DFT results

Q: What does spin-polarized r2SCAN+rVV10 on geometries relaxed without spin give for a shorted capacitor of tetragonal (P4mm) PbTiO3 (001) between Cr(001) electrodes (17 cation planes thick, ending in PbO, bcc Cr strained to fit the film, abrupt single-domain model) (remark: the same calculation in HSE06 missed its lab check; carriers spilled into the film in r2SCAN+rVV10, so barriers and fields reflect a pinned band edge, not the interface)?
A: The n-type SBH (polarization away from the interface) is -0.12 eV, the electron Schottky barrier height with polarization pointing toward the interface is 0.01 eV, the hole injection barrier at the electrode from which the polarization points away is 2.17 eV and the p-type Schottky barrier with polarisation pointing towards the interface is 2.04 eV.

Q: What does PBEsol on r2SCAN+rVV10 geometries give for a ferroelectric Pca2_1 Hf0.5Zr0.5O2(111) film sandwiched between Ru(0001) electrodes under short-circuit conditions (6 cation planes thick, ordered alloy, hcp Ru strained to fit the film, abrupt single-domain model, polarization counted from cubic fluorite, with Al in place of all the outermost cations and 1/2 O removed for each outermost cation at its top interface, polarized away from the top interface) (remark: the same calculation in HSE06 missed its lab check)?
A: The n-type SBH (polarization away from the interface) is 1.67 eV, the electron Schottky barrier height with polarization pointing toward the interface is 1.70 eV, the hole injection barrier at the electrode from which the polarization points away is 2.32 eV and the p-type Schottky barrier with polarisation pointing towards the interface is 2.29 eV.

Q: What does PBEsol on r2SCAN+rVV10 geometries give for a shorted capacitor of polar (Pca21) Hf0.5Zr0.5O2 (001) between Mo(110) electrodes (8 cation planes thick, ordered alloy, bcc Mo strained to fit the film, abrupt single-domain model, polarization counted from cubic fluorite, with 1/2 H added for each outermost cation at its top interface, polarized away from the top interface) (remark: the same calculation in HSE06 missed its lab check)?
A: The n-type SBH (polarization away from the interface) is 1.33 eV, the electron Schottky barrier height with polarization pointing toward the interface is 1.17 eV, the hole injection barrier at the electrode from which the polarization points away is 2.71 eV and the p-type Schottky barrier with polarisation pointing towards the interface is 2.87 eV.

Task: estimate the PBEsol on r2SCAN+rVV10 geometries result for a tetragonal PbTiO3(001) thin film (space group P4mm) with platinum (001) top and bottom electrodes shorted together (17 cation planes thick, ending in TiO2, at -1% biaxial strain, fcc Pt strained to fit the film, abrupt single-domain model) (remark: the same calculation in HSE06 missed its lab check).
Answer: n-type SBH (polarization away from the interface) 0.80 eV, electron Schottky barrier height with polarization pointing toward the interface 0.76 eV, hole injection barrier at the electrode from which the polarization points away 0.91 eV and p-type Schottky barrier with polarisation pointing towards the interface 0.95 eV

Task: estimate the PBEsol with a finer k-mesh on r2SCAN+rVV10 geometries result for a shorted capacitor of wurtzite Al0.67Sc0.33N (0001) between Al(111) electrodes (8 cation planes thick, ordered alloy with zigzag chains of the rarer cation, fcc Al strained to fit the film, abrupt single-domain model, with 1/3 N removed and 1/3 O added for each outermost cation at its top interface, polarized toward the top interface) (remark: the same calculation in HSE06 missed its lab check; an electrode reconstructed; a band edge may be pinned at the Fermi level).
Answer: n-type SBH (polarization away from the interface) 0.67 eV, electron Schottky barrier height with polarization pointing toward the interface 0.24 eV, hole injection barrier at the electrode from which the polarization points away 2.07 eV and p-type Schottky barrier with polarisation pointing towards the interface 2.49 eV

Task: estimate the PBEsol on r2SCAN+rVV10 geometries result for the CoSi2/ZnO/CoSi2 stack in short circuit ((0001)-oriented wurtzite film, Si-terminated (111) electrodes) (8 cation planes thick, fluorite-type CoSi2 strained to fit the film, abrupt single-domain model) (remark: the same calculation in HSE06 missed its lab check; an electrode reconstructed; carriers spilled into the film in r2SCAN+rVV10, so barriers and fields reflect a pinned band edge, not the interface).
Answer: n-type SBH (polarization away from the interface) -1.18 eV, electron Schottky barrier height with polarization pointing toward the interface -0.36 eV, hole injection barrier at the electrode from which the polarization points away 1.88 eV and p-type Schottky barrier with polarisation pointing towards the interface 1.06 eV

Task: estimate the PBEsol on r2SCAN+rVV10 geometries result for a shorted Al0.75Sc0.25N thin-film capacitor (wurtzite structure, (0001) orientation) with TiB2(0001) electrodes terminated by boron (8 cation planes thick, ordered alloy with zigzag chains of the rarer cation, AlB2-type TiB2 strained to fit the film, abrupt single-domain model) (remark: the same calculation in HSE06 missed its lab check; the electrode is strained by up to 6.8%).
Answer: n-type SBH (polarization away from the interface) 1.12 eV, electron Schottky barrier height with polarization pointing toward the interface 2.34 eV, hole injection barrier at the electrode from which the polarization points away 2.64 eV and p-type Schottky barrier with polarisation pointing towards the interface 1.41 eV

Task: estimate the PBEsol with a finer k-mesh on r2SCAN+rVV10 geometries result for the RuO2/ZnO/RuO2 stack in short circuit ((0001)-oriented wurtzite film, O-terminated (101) electrodes) (8 cation planes thick, rutile RuO2 strained to fit the film, abrupt single-domain model) (remark: the same calculation in HSE06 missed its lab check; carriers spilled into the film in r2SCAN+rVV10, so barriers and fields reflect a pinned band edge, not the interface).
Answer: n-type SBH (polarization away from the interface) 0.48 eV, electron Schottky barrier height with polarization pointing toward the interface -0.60 eV, hole injection barrier at the electrode from which the polarization points away 0.24 eV and p-type Schottky barrier with polarisation pointing towards the interface 1.31 eV

Q: What does r2SCAN+rVV10 give for a ferroelectric Pca2_1 Hf0.5Zr0.5O2(001) film sandwiched between W(110) electrodes under short-circuit conditions (8 cation planes thick, ordered alloy, bcc W strained to fit the film, abrupt single-domain model, polarization counted from cubic fluorite, with Nb in place of all the outermost cations and 1/2 O added for each outermost cation at its top interface, polarized toward the top interface) (remark: the same calculation in HSE06 missed its lab check)?
A: The n-type SBH (polarization away from the interface) is 1.56 eV, the electron Schottky barrier height with polarization pointing toward the interface is 1.52 eV, the hole injection barrier at the electrode from which the polarization points away is 3.05 eV and the p-type Schottky barrier with polarisation pointing towards the interface is 3.08 eV.

Task: estimate the PBEsol on r2SCAN+rVV10 geometries result for ferroelectric orthorhombic (Pca2_1) Hf0.5Zr0.5O2(111) sandwiched between short-circuited Al(111) electrodes (6 cation planes thick, ordered alloy, fcc Al strained to fit the film, abrupt single-domain model, polarization counted from cubic fluorite) (remark: the same calculation in HSE06 missed its lab check).
Answer: n-type SBH (polarization away from the interface) 0.80 eV, electron Schottky barrier height with polarization pointing toward the interface 0.88 eV, hole injection barrier at the electrode from which the polarization points away 3.22 eV and p-type Schottky barrier with polarisation pointing towards the interface 3.14 eV

Task: estimate the r2SCAN+rVV10 result for a shorted capacitor of wurtzite Al0.75Sc0.25N (0001) between Zr(0001) electrodes (8 cation planes thick, ordered alloy with zigzag chains of the rarer cation, hcp Zr strained to fit the film, single domain) (remark: the same calculation in HSE06 missed its lab check; an interface reacted).
Answer: n-type SBH (polarization away from the interface) 0.83 eV, electron Schottky barrier height with polarization pointing toward the interface 1.78 eV, hole injection barrier at the electrode from which the polarization points away 3.38 eV and p-type Schottky barrier with polarisation pointing towards the interface 2.43 eV

Task: estimate the LDA on r2SCAN+rVV10 geometries result for a shorted ZrO2-based FeCAP (Pca21 phase, (111) orientation) with VN(111) electrodes terminated by nitrogen (6 cation planes thick, rock-salt VN strained to fit the film, abrupt single-domain model, polarization counted from cubic fluorite) (remark: the same calculation in HSE06 missed its lab check; the electrode is strained by up to 6.5%; an electrode reconstructed).
Answer: n-type SBH (polarization away from the interface) 0.90 eV, electron Schottky barrier height with polarization pointing toward the interface 1.22 eV, hole injection barrier at the electrode from which the polarization points away 2.90 eV and p-type Schottky barrier with polarisation pointing towards the interface 2.58 eV

Task: estimate the PBEsol with a finer k-mesh on r2SCAN+rVV10 geometries result for a shorted capacitor of polar (Pca21) Hf0.5Zr0.5O2 (001) between Ta-ended TaC(111) electrodes (8 cation planes thick, ordered alloy, rock-salt TaC strained to fit the film, abrupt single-domain model, polarization counted from cubic fluorite) (remark: the same calculation in HSE06 missed its lab check).
Answer: n-type SBH (polarization away from the interface) 0.90 eV, electron Schottky barrier height with polarization pointing toward the interface 1.43 eV, hole injection barrier at the electrode from which the polarization points away 3.16 eV and p-type Schottky barrier with polarisation pointing towards the interface 2.63 eV

Q: What does r2SCAN+rVV10 give for a tetragonal PbTiO3(001) thin film (space group P4mm) with palladium (001) top and bottom electrodes shorted together (17 cation planes thick, ending in TiO2, fcc Pd strained to fit the film, abrupt single-domain model) (remark: the same calculation in HSE06 missed its lab check; carriers spilled into the film in r2SCAN+rVV10, so barriers and fields reflect a pinned band edge, not the interface)?
A: The n-type SBH (polarization away from the interface) is 1.05 eV, the electron Schottky barrier height with polarization pointing toward the interface is -0.03 eV, the hole injection barrier at the electrode from which the polarization points away is 0.95 eV and the p-type Schottky barrier with polarisation pointing towards the interface is 2.03 eV.

Q: What does LDA on r2SCAN+rVV10 geometries give for a shorted capacitor of polar (Pca21) Hf0.5Zr0.5O2 (001) between NiO2-ended LaNiO3(001) electrodes (8 cation planes thick, ordered alloy, cubic perovskite LaNiO3 strained to fit the film, abrupt single-domain model, polarization counted from cubic fluorite) (remark: the same calculation in HSE06 missed its lab check; the electrode is strained by up to 6.2%; an electrode reconstructed; a band edge is near the Fermi level in r2SCAN+rVV10, so carriers may spill into the film)?
A: The n-type SBH (polarization away from the interface) is 3.92 eV, the electron Schottky barrier height with polarization pointing toward the interface is 3.71 eV, the hole injection barrier at the electrode from which the polarization points away is 0.07 eV and the p-type Schottky barrier with polarisation pointing towards the interface is 0.28 eV.

Q: What does LDA on r2SCAN+rVV10 geometries give for a shorted capacitor of tetragonal (P4mm) PbTiO3 (001) between Ir-ended IrAl(001) electrodes (16 cation planes thick, ending in TiO2 below and PbO above, CsCl-type IrAl strained to fit the film, abrupt single-domain model, polarized away from the top interface) (remark: the same calculation in HSE06 missed its lab check; the electrode is strained by up to 8.3%; carriers spilled into the film in r2SCAN+rVV10, so barriers and fields reflect a pinned band edge, not the interface)?
A: The n-type SBH (polarization away from the interface) is 0.50 eV, the electron Schottky barrier height with polarization pointing toward the interface is -0.25 eV, the hole injection barrier at the electrode from which the polarization points away is 1.10 eV and the p-type Schottky barrier with polarisation pointing towards the interface is 1.85 eV.

Task: estimate the PBEsol with a finer k-mesh on r2SCAN+rVV10 geometries result for the ZrN/GaN/ZrN stack in short circuit ((0001)-oriented wurtzite film, N-terminated (111) electrodes) (8 cation planes thick, rock-salt ZrN strained to fit the film, abrupt single-domain model) (remark: the same calculation in HSE06 missed its lab check; carriers spilled into the film in r2SCAN+rVV10, so barriers and fields reflect a pinned band edge, not the interface; in GaN, electron barriers came out too high and hole barriers too low).
Answer: n-type SBH (polarization away from the interface) -0.55 eV, electron Schottky barrier height with polarization pointing toward the interface 0.55 eV, hole injection barrier at the electrode from which the polarization points away 2.45 eV and p-type Schottky barrier with polarisation pointing towards the interface 1.36 eV

Task: estimate the LDA on r2SCAN+rVV10 geometries result for a shorted capacitor of polar (Pca21) Hf0.5Zr0.5O2 (001) between V-ended VN(111) electrodes (8 cation planes thick, ordered alloy, rock-salt VN strained to fit the film, abrupt single-domain model, polarization counted from cubic fluorite) (remark: the same calculation in HSE06 missed its lab check).
Answer: n-type SBH (polarization away from the interface) 1.01 eV, electron Schottky barrier height with polarization pointing toward the interface 1.32 eV, hole injection barrier at the electrode from which the polarization points away 2.99 eV and p-type Schottky barrier with polarisation pointing towards the interface 2.68 eV

Q: What does TASK on r2SCAN+rVV10 geometries give for a shorted metal-ferroelectric-metal structure of Pca2_1 ZrO2(001) with N-terminated MoN(0001) as top and bottom electrodes (8 cation planes thick, NiAs-type MoN strained to fit the film, abrupt single-domain model, polarization counted from cubic fluorite) (remark: the same calculation in HSE06 missed its lab check; the electrode is strained by up to 7.6%; an electrode reconstructed)?
A: The n-type SBH (polarization away from the interface) is 2.04 eV, the electron Schottky barrier height with polarization pointing toward the interface is 3.70 eV, the hole injection barrier at the electrode from which the polarization points away is 3.09 eV and the p-type Schottky barrier with polarisation pointing towards the interface is 1.43 eV.

Q: What does spin-polarized r2SCAN+rVV10 on geometries relaxed without spin give for the TiN/AlN/TiN stack in short circuit ((0001)-oriented wurtzite film, Ti-terminated (111) electrodes) (12 cation planes thick, rock-salt TiN strained to fit the film, abrupt single-domain model) (remark: the same calculation in HSE06 missed its lab check; sensitive to spin)?
A: The n-type SBH (polarization away from the interface) is 2.31 eV, the electron Schottky barrier height with polarization pointing toward the interface is 2.52 eV, the hole injection barrier at the electrode from which the polarization points away is 2.62 eV and the p-type Schottky barrier with polarisation pointing towards the interface is 2.42 eV.

Task: estimate the TASK on r2SCAN+rVV10 geometries result for a shorted metal-ferroelectric-metal structure of Pca2_1 Hf0.5Zr0.5O2(001) with Nb-terminated NbN(111) as top and bottom electrodes (8 cation planes thick, ordered alloy, rock-salt NbN strained to fit the film, abrupt single-domain model, polarization counted from cubic fluorite) (remark: the same calculation in HSE06 missed its lab check; an electrode reconstructed).
Answer: n-type SBH (polarization away from the interface) 1.20 eV, electron Schottky barrier height with polarization pointing toward the interface 0.40 eV, hole injection barrier at the electrode from which the polarization points away 4.12 eV and p-type Schottky barrier with polarisation pointing towards the interface 4.92 eV

Q: What does LDA on r2SCAN+rVV10 geometries give for a shorted Al0.67Sc0.33N thin-film capacitor (wurtzite structure, (0001) orientation) with WN(0001) electrodes terminated by tungsten (8 cation planes thick, ordered alloy with zigzag chains of the rarer cation, NiAs-type WN strained to fit the film, abrupt single-domain model) (remark: the same calculation in HSE06 missed its lab check)?
A: The n-type SBH (polarization away from the interface) is 0.40 eV, the electron Schottky barrier height with polarization pointing toward the interface is 1.22 eV, the hole injection barrier at the electrode from which the polarization points away is 2.42 eV and the p-type Schottky barrier with polarisation pointing towards the interface is 1.60 eV.

Q: What does TASK on r2SCAN+rVV10 geometries give for a tetragonal BaTiO3(001) thin film (space group P4mm) with palladium (001) top and bottom electrodes shorted together (17 cation planes thick, ending in BaO, fcc Pd strained to fit the film, abrupt single-domain model) (remark: the same calculation in HSE06 missed its lab check)?
A: The n-type SBH (polarization away from the interface) is 1.47 eV, the electron Schottky barrier height with polarization pointing toward the interface is 1.08 eV, the hole injection barrier at the electrode from which the polarization points away is 1.15 eV and the p-type Schottky barrier with polarisation pointing towards the interface is 1.54 eV.

Q: What does PBEsol on r2SCAN+rVV10 geometries give for a ferroelectric Pca2_1 HfO2(001) film sandwiched between Nb(110) electrodes under short-circuit conditions (8 cation planes thick, bcc Nb strained to fit the film, abrupt single-domain model, polarization counted from cubic fluorite) (remark: the same calculation in HSE06 missed its lab check)?
A: The n-type SBH (polarization away from the interface) is 1.28 eV, the electron Schottky barrier height with polarization pointing toward the interface is 1.50 eV, the hole injection barrier at the electrode from which the polarization points away is 3.13 eV and the p-type Schottky barrier with polarisation pointing towards the interface is 2.91 eV.